DFT results

Heusler FeCo2In [Fm-3m], under uniaxial strain of +2% in the [111] direction, other dimensions fixed by DFT-PBEsol (remark: doubtful) => electronic density of states near the Fermi level (within about 0.2 eV) 0.352 states/eV per atom, spin polarisation near the Fermi level 19.75 %
SmLaSb2Te2 [P4mm], (100)-plane biaxial strain: -0.75% by DFT-PBEsol => electronic density of states near the Fermi level (within about 0.2 eV) 1.470 states/eV per atom, spin polarisation near the Fermi level 84.93 %, max. atomic spin moment ms 5.317 Bohr magnetons, energy relative to the unstrained structure 0.912 meV per atom, avg. in-plane stress (+ = tension) -0.674 GPa